Computed values

crystal	symmetry	case	method	remark	result	measured
Zn13Al2	R-3m	neutral aluminum interstitial (Al_i), 30 atoms per supercell	optPBE-vdW	-	density of states within about 0.4 eV of the Fermi level 0.252 states/eV per atom	-
Y2Ir3AuSi4	C222	As substituting for Si (site 2 of 3), 1 in 12	DFT-PBEsol	-	lattice constant a 5.872 Å; lattice constant b 5.854 Å; lattice constant c 9.838 Å; mean distance from the doped site to its 4 nearest neighbours 2.434 Å; change in volume per atom 0.691 %	-
Y3Co2Al9	Immm	neutral C interstitial, 28-atom cell, from the pure elements	DFT (r2SCAN)	-	defect formation energy 0.13 eV	-
YRh3P	I4mm	neutral rhodium vacancy defect (Vac_Rh) (12-fold site), 25-atom cell, μi = μi(pure element)	r2SCAN+rVV10+SOC	doubtful: it includes the strain energy of another functional's geometry	defect formation energy 1.98 eV	-
Ti2TaSn	P4_2/mmc	neutral titanium vacancy defect (Vac_Ti), 32-atom cell, μi = μi(pure element)	DFT (r2SCAN)	-	defect formation energy 1.82 eV	-
eta-manganese(II) nitride	I4/mmm	-	SevenNet-0 (machine-learned potential)	not the ground state	energy of formation -0.24 eV per atom	formation enthalpy -191.6 kJ/mol (η, 298 K)
TiV4Cr	C2/m	(010) surface, 4.1 Å film	DFT-PBEsol	-	density of states within about 0.2 eV of the Fermi level 1.613 states/eV per atom	-
BaNbRhAs2(1 0 0)	I-4m2	6.1-Å-thick slab	WC	doubtful: it includes the strain energy of another functional's geometry	surface energy 1.38 J/m²	-